one Zr atom on a substrate-free 1T-SnS2 single layer with an isolated S vacancy in the upper atomic plane of S / RPBE on r²SCAN+rVV10 geometries (remark: not checked against measurements; may not be converged; the highest hop lies on one face, not in the crossing; a lower state that displaces an atom of the sheet isn't counted) / permeation barrier across the sheet, referenced to the lowest-energy site: 2.58 eV
Hf/1H-MoTe2 free-standing monolayer with one Te2 double vacancy, both Te atoms of a column removed (one Hf atom) / rev-vdW-DF2 on r²SCAN+rVV10 geometries (remark: not checked against measurements; the saddle is unconfirmed; leaving the opening costs more; at its deepest site the atom has taken the place of one Mo, which it pushed off) / permeation barrier across the sheet, referenced to the lowest-energy site: 0.82 eV